First-principles data

With rVV10, we obtain for AlInSe3 [C2/m, monoclinic] (at 3 GPa) a minimum optical phonon frequency ω_min at the Γ point (imaginary modes negative) of 38.55 cm^-1. Calculations on 15R-CSi [R3m, rhombohedral] (+1.6% axial strain in the [11-20] direction) with HSE06 hybrid DFT yield a minimum optical phonon frequency ω_min at the Γ point (imaginary modes negative) of 168.4 cm^-1. Calculations on CaLaRu2Sn2 [P4mm, tetragonal] with DFT (PBEsol) yield a minimum optical phonon frequency ω_min at the Γ point (imaginary modes negative) of 79.09 cm^-1. With HSE06 hybrid DFT, we obtain for AlVO4 [F-43m] (-2% biaxial strain in the (001) plane) a minimum optical phonon frequency ω_min at the Γ point (imaginary modes negative) of -64.87 cm^-1. With r2SCAN meta-GGA, we obtain for α-GeTe (+0.5% axial strain in the [1-100] direction) a minimum optical phonon frequency ω_min at the Γ point (imaginary modes negative) of 102.7 cm^-1. Calculations on GeHfN2O [Cm, monoclinic] with PET-MAD-S 1.6+D3(BJ) (machine-learned potential) yield a minimum optical phonon frequency ω_min at the Γ point (imaginary modes negative) of 56.88 cm^-1. Calculations on CaCd3O4 [Pmmm, orthorhombic] with r2SCAN meta-GGA yield a minimum optical phonon frequency ω_min at the Γ point (imaginary modes negative) of 102.4 cm^-1. With HSE06 hybrid DFT, we obtain for O5Sc2Sn [Cmc2_1, orthorhombic] a minimum optical phonon frequency ω_min at the Γ point (imaginary modes negative) of -133.4 cm^-1. Calculations on Au3Ca2 [P-3m1, trigonal] with HSE06 hybrid DFT yield a minimum optical phonon frequency ω_min at the Γ point (imaginary modes negative) of 29.97 cm^-1. Calculations on Cu5Ge [R32, rhombohedral] (+1.6% biaxial strain parallel to (0001)) with DFT (PBEsol) yield a minimum optical phonon frequency ω_min at the Γ point (imaginary modes negative) of 111.3 cm^-1. Calculations on ordered Si0.5Ge0.125Sn0.375 [Cmm2, orthorhombic] with HSE06 hybrid DFT yield a minimum optical phonon frequency ω_min at the Γ point (imaginary modes negative) of 63.39 cm^-1. With PBEsol+D3, we obtain for BaSnF6 [Fm-3m] (+1.6% biaxial strain in the (001) plane) a minimum optical phonon frequency ω_min at the Γ point (imaginary modes negative) of 22.32 cm^-1. Calculations on BrGaS [C2/m, monoclinic] (lattice parameters set to AlSBr values) with BEEF-vdW yield a minimum optical phonon frequency ω_min at the Γ point (imaginary modes negative) of 27.75 cm^-1. Calculations on As2BeMgP2Sn2 [P1, triclinic] (+3% biaxial strain parallel to (001)) with HSE06 hybrid DFT yield a minimum optical phonon frequency ω_min at the Γ point (imaginary modes negative) of 86.53 cm^-1. Calculations on AgInSe2 [R-3m, rhombohedral] with DFT (PBEsol) yield a minimum optical phonon frequency ω_min at the Γ point (imaginary modes negative) of 49.84 cm^-1. With DFT-LDA, we obtain for delafossite CuGaO2 a minimum optical phonon frequency ω_min at the Γ point (imaginary modes negative) of 131.7 cm^-1.